Calculated properties

NbCoAl [I4mm], W substituting for Nb, 1 in 9 | DFT (PBEsol) | substitutional energy: 0.33 eV